[DFT (PBE)] (0001)-oriented Nb3Te4 surface (P6_3/m), 3.7-Å-thick slab: density of states within about 0.2 eV of the Fermi level = 0.675 states/eV per atom
[PW91] B19 TiPt: density of states within about 0.2 eV of the Fermi level = 0.982 states/eV per atom, mean Fermi velocity = 3.436 10⁵ m/s
[DFT (PBE)] Zr2NbMoC4 (C2/m): density of states within about 0.2 eV of the Fermi level = 0.369 states/eV per atom, shear modulus (Hill average) = 187.8 GPa, Young's modulus (Hill average) = 457.0 GPa
[DFT (PBEsol)] (010)-oriented Zr4CN surface (Cmmm), 7.7-Å-thick slab: density of states within about 0.2 eV of the Fermi level = 0.847 states/eV per atom
[r2SCAN+SOC] (010)-oriented ZrPtGe2 surface (Pmn2_1), 18.6-Å-thick slab: density of states within about 0.2 eV of the Fermi level = 0.398 states/eV per atom
[RPBE] WP2 (Cmc21), (010) surface, 22.4 Å film: density of states within about 0.2 eV of the Fermi level = 0.280 states/eV per atom
[DFT (PBE)] ZrTiSi2 (Pmc21), (010) surface, 10.3 Å film: density of states within about 0.2 eV of the Fermi level = 0.723 states/eV per atom
[WC] rhombohedral antimony (remark: doubtful): density of states within about 0.2 eV of the Fermi level = 0.065 states/eV per atom
[DFT-LDA] ordered Zr0.5Ti0.5Se2 (P2/m), atomically thin sheet, 2 ML (remark: doubtful): density of states within about 0.2 eV of the Fermi level = 0.179 states/eV per atom
[DFT-LDA] AgCuSn (I4/mmm): density of states within about 0.2 eV of the Fermi level = 0.336 states/eV per atom
[r2SCAN meta-GGA] ordered Ta0.5Nb0.5 (Cmmm): density of states within about 0.2 eV of the Fermi level = 1.341 states/eV per atom, mean Fermi velocity = 5.546 10⁵ m/s
[DFT (PBEsol)] (110)-oriented MnZn surface (Pm-3m), 10.4-Å-thick slab: density of states within about 0.2 eV of the Fermi level = 0.782 states/eV per atom, spin polarisation near the Fermi level = -56.88 %, largest spin moment on one atom = 3.361 μB
[r2SCAN meta-GGA] (010)-oriented PdAuSn8 surface (C222), 5.8-Å-thick slab: density of states within about 0.2 eV of the Fermi level = 0.168 states/eV per atom
[DFT (PBEsol)] FeMoSi2, (001) film, about 9 Å thick (on the ordered crystal's own axes): density of states within about 0.2 eV of the Fermi level = 0.932 states/eV per atom, spin polarisation near the Fermi level = -11.79 %, largest spin moment on one atom = 1.379 μB
[DFT (PBEsol)] (0001)-oriented dhcp palladium surface (P6_3/mmc), 4.5-Å-thick slab: density of states within about 0.2 eV of the Fermi level = 2.353 states/eV per atom
[DFT (PBEsol)] titanium, thin (0001)-oriented layer, ~9 Å thick: density of states within about 0.2 eV of the Fermi level = 1.674 states/eV per atom
[DFT (PBEsol)] (001)-oriented B1 indium(III) nitride surface, 7.0-Å-thick slab (remark: doubtful): density of states within about 0.2 eV of the Fermi level = 0.126 states/eV per atom
[DFT (PBE)] (110)-oriented TiAgAl2 surface (P4/mmm), 8.1-Å-thick slab: density of states within about 0.2 eV of the Fermi level = 0.680 states/eV per atom
[AM05] (10-10)-oriented Zr2NbC2N surface (P-3m1), 11.2-Å-thick slab: density of states within about 0.2 eV of the Fermi level = 0.367 states/eV per atom
[DFT (PBE)] (100)-oriented TiWNi4 surface (C2/m), 7.8-Å-thick slab: density of states within about 0.2 eV of the Fermi level = 1.148 states/eV per atom
[DFT (PBEsol)] (100)-oriented TiGeSb surface (P4/nmm), 9.2-Å-thick slab: density of states within about 0.2 eV of the Fermi level = 0.715 states/eV per atom
[r2SCAN meta-GGA] (111)-oriented L12 PtAu3 surface, 7.0-Å-thick slab (remark: doubtful: the k-mesh, or the interpolation on it, may be too coarse): density of states within about 0.2 eV of the Fermi level = 0.359 states/eV per atom
[DFT-LDA] niobium trialuminide, thin (100)-oriented layer, ≈8 Å thick, Al → W substitution at the outermost Al sites: density of states within about 0.2 eV of the Fermi level = 0.755 states/eV per atom
[DFT (PBEsol)] (10-10)-oriented C14 Laves phase NbFe2 surface (P6_3/mmc), 4.1-Å-thick slab: density of states within about 0.2 eV of the Fermi level = 1.457 states/eV per atom, spin polarisation near the Fermi level = -26.31 %, largest spin moment on one atom = 2.235 μB